Computed values

Q: What does B3LYP-D4/C-PCM with no outer waters give for the aqueous [Y(OH)<sub>2</sub>(H<sub>2</sub>O)<sub>5</sub>]⁺ ion (capped octahedral, singlet)?
A: The minimum yttrium–oxygen bond length to an OH ligand is 2.167 Å, the Y–OH bond length (max) is 2.180 Å, the shortest bond distance between yttrium and an aqua ligand is 2.429 Å and the longest Y–OH2 bond length is 2.478 Å.

Q: What does rev-vdW-DF2 give for NH* dissociation to H* and N* on the Si-terminated (112) surface of tetragonal MoSi<sub>2</sub>?
A: The transition-state N–H bond length for the bond being broken is 1.57 Å, the absolute value of the transition-state imaginary frequency, frozen slab is 1226 cm⁻¹, the Q<sub>ads</sub>^TS (Bader, net) is -1.87 e and the E<sub>ZPE</sub>(TS) − E<sub>ZPE</sub>(IS) is -0.18 eV.

Task: estimate the optB88-vdW//rev-vdW-DF2 result for the elementary step Al(CH<sub>3</sub>CH(CH<sub>2</sub>)CH<sub>3</sub>)Br* → Br* + Al(CH<sub>3</sub>CH(CH<sub>2</sub>)CH<sub>3</sub>)* on the Al/Sc termination of Al<sub>3</sub>Sc(111) (remark: the same calculation in rev-vdW-DF2 missed its lab check).
Answer: activation barrier relative to the adsorbed reactant 0.11 eV

Q: What does DD-PBE0 on HSE06 geometries give for the vacancy-phosphorus pair (V<sub>Si</sub>–P<sub>Ge</sub>) in zinc-blende SiGe (an ordered alloy, charge 0, spin 1/2, about Cs symmetry, nucleus: Ge with 4 Si at 2.40 to 2.41 Å, 3.99 Å from the atom with the most spin, mean of 2 alike) (remark: the isotropic part lacks core polarization)?
A: The a<sub>iso</sub>(⁷³Ge) is -9.97 MHz and the ⁷³Ge dipolar hyperfine constant T (A∥ = a<sub>iso</sub> + 2T) is -2.16 MHz.

Task: estimate the PBEsol ΔSCF on r²SCAN+rVV10 geometries result for a Ru atom (bonded to 8 C) of intact adsorbed RuCpEt(CO)2 on Mo(110) with half a monolayer of O adsorbed at three-fold hollows in a (2×1) pattern (coverage 0.89 per nm²) (remark: not checked against measurements; less sure for a transition metal in a compound).
Answer: core-level Ru 3d5/2 binding-energy shift (relative to Ru bonded to 8 C in gaseous RuCpEt(CO)2, after adding the adsorbate-free surface's work function) -1.43 eV

Q: What does r²SCAN give for B solute at the (10-12)[1-210] STGB in hcp Ru (interstitial, 5.84 solute atoms per nm²) (remark: the solute changed the boundary's structure)?
A: The minimum B-Ru internuclear distance is 2.05 Å, the B solute Bader net charge is -0.05 e and the grain boundary expansion relative to the clean boundary, measured along the boundary normal is 0.32 Å.

Task: estimate the ωB97M-V/SMD//B3LYP-D4 result for the splitting of the silicon–bromine bond of SiH(SiH<sub>3</sub>)<sub>2</sub>–Br (a cluster mimicking silicon etched with a halogen) by OH⁻ in water (3 further explicit waters, etchant at 1 mol/L, direct path with no adduct) (remark: this method missed its lab check; no saddle was found, so a constrained structure stands in for it).
Answer: free energy of activation (ΔG‡) measured from the separate reactants for Si-Br bond rupture accompanied by Si-O bond formation and hydrogen transfer at 25 °C 34.5 kJ mol⁻¹

Task: estimate the HSE06 on r²SCAN geometries result for an In atom (neighbours O at 2.06, 2.12, 2.21, 2.23, 2.28 and 2.57 Å; nearest metal In at 3.18 Å; 4.34 Å from the defect) at an O vacancy (charge +1; the missing O was bonded to 4 In; nearest metals In at 2.0 Å, In at 2.3 Å, In at 2.4 Å, In at 2.6 Å and In at 3.7 Å) in a-In–Ga–Zn–O with cation ratio In:Ga:Zn = 5:1:3 (remark: not checked against measurements; a learned potential made the glass; it may ionize in a larger cell; this method's Ga and In couplings were 30 to 70% too small in two measured radicals; the isotropic part lacks core polarization; this form is never the stable one in HSE06).
Answer: ¹¹⁵In isotropic hyperfine coupling constant 121 MHz, principal hyperfine parameter A<sub>ii</sub> of ¹¹⁵In (smallest in magnitude) 119 MHz, ¹¹⁵In hyperfine coupling tensor principal component (intermediate in magnitude) 119 MHz and ¹¹⁵In A-tensor principal value (largest by absolute value) 124 MHz

Q: What does rev-vdW-DF2 with spin-orbit coupling give for monolayer ZrS<sub>2</sub> on monolayer GaSe in antiparallel AbbA CbA stacking (sites lettered from the bottom, anions in capitals, strained to a common lattice) (remark: not checked against measurements)?
A: The VBM relative to the vacuum level above (at 0.14 of the way from Γ to K) is -5.987 eV, the contribution of layer 1 from the bottom to the valence band maximum is 87 %, the contribution of layer 2 from the bottom to the valence band maximum is 13 %, the conduction band minimum at M relative to the top vacuum level is -5.432 eV, the layer-resolved CBM weight (layer 1, numbered bottom to top) is 2 % and the layer-resolved CBM weight (layer 2, numbered bottom to top) is 98 %.

Q: What does r²SCAN+rVV10 give for one Sb atom on substrate-free monolayer 1H-MoSe<sub>2</sub> with an isolated O_Se point defect in the top Se sublayer (at the transition state for passing through)?
A: The z − z<sub>mid</sub>, with z<sub>mid</sub> the mid-plane of the sheet is -1.40 Å, the Bader effective charge of Sb, positive for electron loss is 0.48 e, the Hirshfeld atomic spin moment, Sb is 0.18 μ_B, the total magnetic moment is 1 μ_B, the r<sub>min</sub>(Sb–Se) is 2.50 Å and the r<sub>min</sub>(Sb–Mo) is 2.62 Å.

Q: What does PBEsol on HSE06 geometries give for carbon at the oxygen position in MgO (charge +3, spin 1/2, about Cs symmetry, nucleus: Mg with 5 O at 1.96 to 2.15 Å and 1 C at 2.19 Å, 2.19 Å from the atom with the most spin, mean of 2 alike) (remark: this charge is never the stable one; the isotropic part lacks core polarization)?
A: The isotropic HFCC of magnesium-25 is -0.57 MHz and the magnesium-25 anisotropic HFCC b defined by A∥ = a<sub>iso</sub> + 2b is -0.57 MHz.

Q: What does r²SCAN+rVV10 give for a perovskite cell of 8 SrTiO<sub>3</sub> units with 4 of its strontium atoms replaced by barium (one quasi-random cell, (001) film at +3% biaxial strain, space group Ama2) (remark: not checked against measurements; for one orientation of the dopants)?
A: The O weight at the valence band maximum (VBM) is 0.99, the fractional contribution of titanium to the conduction band edge is 0.91 and the fractional contribution of oxygen to the conduction band edge is 0.07.

Task: estimate the r²SCAN result for a Zn atom (bonded to 4 O; 3.21 Å from the defect) at an O vacancy (charge 0; the missing O was bonded to 1 In and 2 Ga; nearest metals Ga at 1.6 Å, Ga at 1.6 Å, In at 2.1 Å, Zn at 3.2 Å and In at 3.2 Å) in a-In–Ga–Zn–O with cation ratio In:Ga:Zn = 2:1:1 (remark: such values missed their lab check; a learned potential made the glass; the sign means little, as η is near 1).
Answer: ⁶⁷Zn quadrupole coupling constant (C_Q) -26.1 MHz and quadrupolar asymmetry 0.95

Q: What does rev-vdW-DF2//r²SCAN+rVV10 give for the etch step (*O)2SiF2 + HF(g) → (*O)SiF3 + *OH (HF breaking the Si-O back bond, with a neighbouring group of the surface as the proton's relay; once the site has reacted with 1 HF) on amorphous SiO<sub>2</sub> terminated with free OH groups at 1.4 per nm² (at the Si that starts bonded to F at 1.58, F at 1.58, O at 1.59 and O at 1.60 Å, whose 1.60 Å bond breaks, 1.45 nm² cell) (remark: not checked against measurements; one patch of a glass that a learned potential made; one site of one small amorphous model; the surface is metastable, as it has a lower form)?
A: The pre-reaction adsorption energy (negative = favorable) is -0.40 eV.

Q: What does PBEsol on r²SCAN geometries give for the recoil ejection of Cl from the surface of clean W(110) + 1.2 Cl/nm² (kick along the outward normal to the Cl atom, which has 3 Cl-W bonds to the surface and is outermost, 0.85 nm² cell at 0 K) (remark: the same calculation in r2SCAN missed its lab check on differences between elements' cohesive energies)?
A: The energy to remove a neutral Cl atom to infinity without relaxation is 4.59 eV.

Q: What does HSE06 + one-dimensional multiphonon theory give for phosphorus at the aluminum position in α-Al<sub>2</sub>O<sub>3</sub> (R-3c, #167) (net spin 0 μB at charge +2 and 1 μB at charge +1) (remark: one charge is never the lowest (negative U); from an extrapolated curve; near or past the s-wave limit, so it only shows fast capture; such values missed their lab check badly, and real capture can be far faster)?
A: The σ<sub>n</sub> (direct multiphonon, 300 K, q = +2) is 1.8e-12 cm², the σ<sub>n</sub> (direct multiphonon, 150 K, q = +2) is 3.9e-12 cm², the σ<sub>n</sub> (direct multiphonon, 450 K, q = +2) is 1.1e-12 cm², the direct multiphonon electron capture coefficient at 300 K for the defect in charge state +2 is 3.5e-05 cm³/s and the activation energy of the electron capture cross-section near 300 K, charge state +2 is -0.03 eV.